Computed values

Task: estimate the r2SCAN+rVV10 result for amorphous SiZrON (29.5 at.% Si, 9.8 at.% Zr, 24.9 at.% O and 35.8 at.% N) (remark: a learned potential made the glass).
Answer: material density 3.52 g/cm³